Computed values

crystal & symmetry & system & functional & remark & result \\
\hline
ferroelectric orthorhombic HfO$_2$ (space group Pca21) with 6.25% of the anion sites occupied by S & - & Hf$_{32}$O$_{60}$S$_4$ periodic cell, no epitaxial constraint, relaxed lattice & LDA & not checked against measurements & a lattice parameter 5.236 Å; lattice parameter b 5.059 Å; c 5.011 Å \\
amorphous oxide of In and Ga in the atomic ratio 1:2 & - & Ga atom (bonded to 4 O; 3.84 Å from the defect) at an O vacancy holding two H (charge +2; as one H on metal and a hydroxyl; the missing O was bonded to 2 Ga; nearest metals Ga at 1.8 Å, Ga at 2.0 Å, Ga at 2.7 Å, In at 3.3 Å and In at 3.5 Å) & LAK on r2SCAN geometries & such values missed their lab check; a learned potential made the glass & ⁷¹Ga quadrupolar coupling constant C_Q 20.0 MHz \\
Ce-substituted Pbca Hf$_{0.5}$Zr$_{0.5}$O$_2$ (antipolar orthorhombic), Ce/(all cations) = 12.5% & - & in-plane lattice fixed to the polar phase's (001) plane at +2% biaxial strain, most stable orientation of this phase, one Hf$_{14}$Zr$_{14}$Ce$_4$O$_{64}$ special quasirandom structure & HSE06 on r2SCAN+rVV10 geometries & not checked against measurements & highest occupied level relative to that of the polar Pca2_1 film, aligned at the anions -0.10 eV; CBM relative to the polar Pca21 film's CBM, anion-aligned 0.03 eV \\
4H-silicon carbide & P6$_3$mc & Os substituting for Si, 4H polytype, charge -1, spin 1/2, on the hexagonal site of Si, about Cs symmetry, nucleus: Si with 4 C at 1.85 to 1.90 Å, 3.09 Å from the atom with the most spin, mean of 2 alike & PBEsol on HSE06 geometries & the isotropic part lacks core polarization & ²⁹Si Fermi contact term -19.8 MHz; A$_{dip}$(²⁹Si) (A∥ = A$_{iso}$ + 2A_dip) -1.22 MHz \\
amorphous In-Ga-Zn-O (In:Ga:Zn = 5:1:3) & - & O atom (bonded to 3 In and 1 Zn; to 2 In and 2 Zn without the defect; 3.73 Å from the defect) at an O vacancy (charge +2; the missing O was bonded to 1 In, 1 Ga and 1 Zn; nearest metals Ga at 1.8 Å, Zn at 2.1 Å, In at 2.4 Å, Zn at 3.3 Å and In at 3.4 Å) & r2SCAN & such values missed their lab check; a learned potential made the glass & ¹⁷O C_Q -1.84 MHz; electric-field-gradient (EFG) asymmetry η 0.50 \\
MgZnO$_2$ (Pmc2₁) with 12.5% Nb substitution for Mg (2.6×10²¹ cm⁻³) & - & ordered alloy supercell, periodic charge-neutral doping, pristine r2SCAN lattice constants, SOC not included & LAK on r2SCAN geometries & not checked against measurements & Fermi level relative to the conduction band minimum in the rigid-band model of the undoped host with the same number of electrons 1.553 eV; rigid-band density of states at the Fermi level of the undoped host at the same electron concentration 3.4e+21 per eV per cm³ \\
SiI$_2$ adsorbate on the Si termination of HfSi(210) (axis convention b < c < a) & - & - & detailed balance with unit sticking on rev-vdW-DF2 & this method missed its lab check on binding energies & log10(k$_{des}$/s⁻¹) at 200 °C -16.2; log10(k$_{des}$/s⁻¹) at 300 °C -10.4; log10(k$_{des}$/s⁻¹) at 400 °C -6.4 \\
IrSi & Pnma & Li migration by the vacancy mechanism, on Si's site, paired with a vacancy of Si, axes b < a < c, rich limits set by the pure elements or spontaneous vacancies, ignoring other compounds & optB86b-vdW on r2SCAN geometries & the same calculation in r2SCAN missed its lab check; diffusion in real samples may be far faster & E$_a$ for diffusion, equilibrium c$_v$, Ir-rich 2.78 eV; E$_a$ for diffusion, equilibrium c$_v$, Si-rich 4.08 eV \\
rutile titania & P4$_2$/mnm & H interstitial defect adjacent to Mg substituting for Ti, charge 0, spin 1/2, about C1 symmetry, nucleus: O with 3 Ti at 1.92 to 2.01 Å, 2.69 Å from the atom with the most spin & HSE06 & this charge is never the stable one & p-projected spin magnetization within the atom's PAW sphere 0.020 electrons \\
amorphous Ga-Zn oxide (Ga:Zn = 5:1) & - & O atom (bonded to 3 Ga; 3.23 Å from the defect) at an O vacancy holding one H (charge -1; as H on metal; the missing O was bonded to 2 Ga and 2 Zn; nearest metals Zn at 1.6 Å, Ga at 1.8 Å, Ga at 2.1 Å, Zn at 2.2 Å and Ga at 3.2 Å) & LAK on r2SCAN geometries & such values missed their lab check; a learned potential made the glass; metals trap two of the electrons; the sign means little, as η is near 1 & ¹⁷O C_Q -3.55 MHz \\
V_O + H near the Al$_2$SiO$_5$/GaN(0001) interface & - & GaN(000$\bar{1}$)/a-Al$_2$SiO$_5$, N face, interface 2, distance 1.1 Å into a-Al$_2$SiO$_5$ & HSE06 & one site in one model; the passivant doesn't stay bonded at the defect; its depth differs with its charge & total spin magnetization in charge state +3 0.00 Bohr magnetons; nearest-neighbor distance of the H atom, to N, charge state +3 1.016 Å; intrinsic atomic orbital (IAO) partial charge of H in charge state +3 0.30 e \\
SnO$_2$ glass & - & reaction Sn-O + NH3 → Sn-NH2 + H-O of one molecule with one Sn-O bond, 3 typical bonds, averaged & r2SCAN on r2SCAN+rVV10 geometries & the same calculation in r2SCAN+rVV10 missed its lab check on reaction energies; a learned potential made the glass; the search is unsure in glasses with a metal; at some sites the attacked bond doesn't fully break; at some sites it includes a lasting rearrangement of the glass & energy of the product minus that of the free molecule plus the empty glass 2.30 eV \\
amorphous oxide of Ga and Zn in the atomic ratio 1:2 & - & Ga atom (bonded to 5 O; 3.55 Å from the defect) at an O vacancy holding one H (charge -1; as H on metal; the missing O was bonded to 1 Ga and 2 Zn; nearest metals Zn at 1.3 Å, Zn at 2.0 Å, Ga at 2.7 Å, Ga at 3.2 Å and Ga at 3.4 Å) & HSE06 on r2SCAN geometries & such values missed their lab check; a learned potential made the glass; metals trap two of the electrons, and in HSE06 such forms are almost never as stable as charge +1 & ⁷¹Ga quadrupolar coupling constant C_Q 8.4 MHz \\
gold (111) surface, bare before adsorption, with 1.1 × 10¹⁴ F atoms/cm² adsorbed & - & 0.87 nm² supercell & r2SCAN+rVV10 & from a provisional projection & average per-bond ICOHP of a 3-fold gold-coordinated fluorine adatom at an fcc site (F–Au bonds) -0.79 eV; average F-Au bond order (ICOBI) for added F at an fcc hollow site bonded to 3 Au 0.11 \\
Pd in place of one Al atom 5.5 Å below the Al-terminated γ-TiAl(110) surface & - & indices of the four-atom cell & rev-vdW-DF2 & this method missed its lab check on pure metals & E$_{sub}$ (Pd replacing Al, solid Pd and Al as references) -0.35 eV \\
Sr/1H-MoTe$_2$ free-standing monolayer with one Te2 double vacancy, both Te atoms of a column removed (one Sr atom) & - & - & HSE06+rVV10 on r2SCAN+rVV10 geometries & the same calculation in r2SCAN+rVV10 missed its lab check & −ΔE$_{ads}$ at the most stable site, relative to the free atom 5.43 eV; E$_{TS}$ (through-sheet penetration, free atom = 0) -3.10 eV; energy of the most strongly bound site measured from the adatom state on the pristine sheet -3.95 eV; energy at the through-sheet saddle point with respect to an adatom on the defect-free sheet -1.61 eV \\
amorphous oxide of Ga and Zn in the atomic ratio 1:5 & - & O atom (bonded to 4 Zn; 3.54 Å from the defect) at interstitial H (charge -1; as a hydroxyl; nearest metals Zn at 2.5 Å, Zn at 2.5 Å, Zn at 2.6 Å, Zn at 2.6 Å and Zn at 2.9 Å) & HSE06 on r2SCAN geometries & such values missed their lab check; a learned potential made the glass; it may ionize in a larger cell; metals trap two of the electrons, and in HSE06 such forms are almost never as stable as charge +1; includes a lasting rearrangement of the glass & ¹⁷O C_Q 3.12 MHz \\
an extra Ti atom in organosilicate glass (SiCOH) with CH2 as a quarter of its bridges & - & charge +1, Fermi level at mid-gap, mean over cells' lowest sites & HSE06 on r2SCAN geometries & not checked against measurements; the glass is a bond-switching model & solution energy relative to an isolated Ti atom -3.00 eV \\
*BH$_3$ → *BH$_2$ + *H on Ru(0001) predosed with oxygen to 11.8 atoms nm⁻² & - & supercell area of 1.02 nm² & RPBE//rev-vdW-DF2 & - & activation barrier relative to the adsorbed reactant 0.18 eV; reverse activation barrier from the separately adsorbed products 0.19 eV; ΔΔE_TS (covered − clean, each vs. gas phase) 1.43 eV \\
monoclinic gallia & - & Ga vacancy adjacent to S substituting for O, Ga site: 4-fold O coordination, mean distance 1.84 Å, O site: 3-fold Ga coordination, mean distance 1.87 Å, net moment 0 μB (q = +1) and 1 μB (q = 0) & DD-r2SCAN & one charge is never the lowest (negative U); the same atoms are lower as another defect; a lower electronic state was found; it has rearranged away from the named sites; the host also self-traps holes; such barriers missed their lab check, and real ones can be far lower & E$_b$,p (classical, CC diagram, q = 0 before capture) 0.75 eV \\
hydroxylated monoclinic HfO2(-111), with 2.3 terminal OH and 2.3 bridging OH per nm² & - & band of the symmetric In-C stretch of CH3 bonded to In (one mode per cell) at the reacting site after the step O-H* + InMe3 → O-InMe2* + CH4, 1.3 nm² cell & rev-vdW-DF2 & not checked against measurements; the product may have lower forms & infrared intensity per cell for polarization perpendicular to the surface 17 km/mol \\
a shorted capacitor of tetragonal (P4mm) PbZr0.5Ti0.5O3 (001) between Co-ended CoAl(001) electrodes & - & 17 cation planes thick, ending in (Zr,Ti)O2, ordered alloy, CsCl-type CoAl strained to fit the film, abrupt single-domain model & HSE06 band edges on the r2SCAN+rVV10 line-up & this method missed its lab check; sensitive to spin; a band edge is near the Fermi level in r2SCAN+rVV10, so carriers may spill into the film & conduction-band offset from the electrode Fermi level (P away from the interface) 1.71 eV; φ$_{Bn}$ at the interface where P points from the film into the electrode 0.40 eV; Schottky barrier for holes Φ$_{Bp}$ (P away from the contact) 1.84 eV; hole barrier Φ$_h$ at the interface with positive bound polarization charge 3.15 eV \\
clean (110)-oriented tungsten surface & - & one impact of a neutral 25 eV Ne atom, perpendicular impact, aimed 0.87 Å laterally from a surface W atom at the very top and 0.84 Å from a deeper W atom 2.1 Å beneath the top, 0 K slab & r2SCAN molecular dynamics & not checked against measurements; one trajectory, not a mean & number of substrate bonds left broken 0.00 \\
β-Si$_3$N$_4$(0001) surface terminated with 6.0 NH$_2$ and 6.0 NH per nm² & - & band of the antisymmetric Si-N stretch of NH2 bonded to two Si (one mode per cell) at the reacting site after the step N-H* + MoCl5 → N-MoCl4* + HCl, 1.5 nm² surface cell & r2SCAN+rVV10 & such values missed their lab check in r2SCAN+rVV10; other bonds also changed, which the equation doesn't show; the product may have lower forms; less sure, as it couples to atoms that were held & harmonic vibrational wavenumber ν̃ 713 cm-1; harmonic vibrational frequency upon H-to-D isotopic substitution 664 cm-1 \\